Calculations on stannite Cu₂ZnSiTe₄ (#121) with r2SCAN+rVV10 yield a hydrogenic donor binding energy of 18.7 meV, an effective donor Bohr radius a_D of 30.3 angstrom and a static dielectric constant for point-charge screening of 12.7.

Calculations on Ca₃LaCr₂Ti₂O₁₂ (#1) with r2SCAN+U yield a highest magnetic moment on any atom of 2.25 μB, a spontaneous magnetization of 0.00 T and a ferromagnetic stabilization energy relative to the lowest competing magnetic order of -11 meV per magnetic atom.

Calculations on BaC₂O₂N₂ (#167) with hybrid DFT (HSE06) yield a calculated minimum direct band gap of 6.05 eV and a calculated band-gap energy (incl. SOC) of 6.00 eV.

With r2SCAN+rVV10, we obtain for Ce₄AsS₃ (#139) (remark: the magnetic order is undecided) a net spin moment of 0.01 μ_B/atom.

Measurements on ZnGa2Se4 (I-4) find a density of 5.21 g/cm³ (defect chalcopyrite, structure uncertain). Calculations on defect chalcopyrite ZnGa2Se4 (I-4) with DFT (r2SCAN) yield a density of 5.10 g cm⁻³, an energy above the convex hull of competing phases of -27 meV per atom and a crystal binding energy relative to isolated atoms of 3.23 eV/atom.

With G₀W₀@r2SCAN (with r2SCAN's spin-orbit coupling added), we obtain for Bi2(SeO3)2(SeO4) (C2/c) a calculated spin-orbit-corrected G0W0 minimum direct gap of 5.33 eV and a calculated energy difference between the lowest direct and fundamental quasiparticle gaps (G₀W₀ including spin–orbit coupling) of 0.05 eV.

With DFT (r2SCAN), we obtain for a (11-22) slab of Zr₅Sb₃N (#193) (remark: on (11−22), next to Zr) a DFT-r2SCAN reaction barrier for H₂ dissociation from the adsorbed molecular precursor of 0.17 eV, a H₂ dissociated-state energy with the fragments next to each other (r2SCAN meta-GGA) of -1.25 eV and a H₂ dissociation TS energy (r2SCAN) of -0.28 eV.

With hybrid DFT (HSE06), we obtain for beta-Co₂SiO₄ a net spin moment of 0.00 μ_B/atom.

With DFT (r2SCAN), we obtain for Ba8Sr8Ca7SnMo8O48 (F-43m) a ΔH_f of -2.86 eV/atom.

Calculations on a (213) slab of Ba₂CuWO₆ (#139) with DFT (r2SCAN) (remark: may be polar) yield a surface energy per unit area of 0.96 J/m^2.

With DFT (r2SCAN), we obtain for a (100) slab of orthorhombic perovskite CdHfO₃ a surface energy per unit area of 1.33 J/m^2.

Calculations on γ-Fe₂WO₆ (element: O, u: Fe 2.4) with r2SCAN+U with 2.4 eV on Fe yield a formation energy of a surface O vacancy of 2.63 eV.

Calculations on O at infinite dilution in Hf₄Zr₃N₈ (#12) with DFT (r2SCAN) yield a N-site substitutional solution enthalpy of O of -3.33 eV, a ΔH_sol(O on N site) at saturation of 1.08 eV and a volume change per O atom substituting for N of 0.3 Å³.

Calculations on Ni4Cu2GeSi (P4/mmm) with DFT (r2SCAN) yield a ΔH_f of -0.23 eV/atom.

With DFT (r2SCAN), we obtain for Ni₃Pt₇ (#123) (remark: the magnetic order is undecided) a net spin moment of 0.00 μ_B/atom.

With DFT (r2SCAN), we obtain for a (112) slab of Mn₅Ga₃ (#123) a surface energy per unit area of 1.27 J/m^2.

With DFT (r2SCAN), we obtain for a neutral missing N atom (v_N) in Lu₃Zr₄N₈ (#12) (N-rich) a formation energy E_f of 3.05 eV.

With hybrid DFT (HSE06), we obtain for Sr₈BiAl₁₁O₂₄Se₂ (#81) a ΔH_f of -2.94 eV/atom.

With r2SCAN+U+rVV10, we obtain for YCr(BO3)2 (R-3) a calculated band gap E_g of 3.35 eV.

With DFT (r2SCAN), we obtain for a (310) slab of ScTi₂PtN (#140) a surface energy per unit area of 2.34 J/m^2.

With DFT (r2SCAN), we obtain for Ca₁₁Zn(O₂)₆F₁₂ (#1) a shear modulus G of 39 GPa and an E of 102 GPa.

With DD-r2SCANH with spin-orbit coupling, we obtain for AgHg₂GaS₄ (#82) an E_g^dir − E_g (DD-r2SCANH) of 0.00 eV.

With HSE06 with spin-orbit coupling where it matters, at 300 K, we obtain for BaZn₂O₃ (#71) a HSE06 electron DOS mass of 0.33 m_e.

Calculations on Na₂CuTaSe₄ (#111) with DFT (r2SCAN) yield a r2SCAN electronic dielectric constant of 3.23.

Calculations on ZrTaCo₄ (#216) with DFT (r2SCAN) yield a bulk modulus B of 199 GPa.

With DFT (r2SCAN), we obtain for a (011) slab of Ti₂VPt₅ (#72) a surface energy per unit area of 2.19 J/m^2.

Calculations on PbIn₂S₄ (#62) with DFT (r2SCAN) yield a ΔH_f of -0.75 eV/atom.

With r2SCAN+rVV10, we obtain for a (120) slab of Ca₃CuAg (#26) a vacuum work function of 3.09 eV.

With r2SCAN+rVV10, we obtain for Y₄AlSe₃ (#221) a bulk modulus B of 75 GPa.

Calculations on a (001) slab of Cu₂CdSnTeSe₃ (#8) with DFT (r2SCAN) yield a surface energy per unit area of 0.26 J/m^2.

With DFT (PBEsol), we obtain for MoCr₇ (#166) an average volume per atom of 11.7 Å^3/atom.

Calculations on a (100) slab of PrRhAl (#62) with DFT (r2SCAN) yield a surface energy per unit area of 1.31 J/m^2.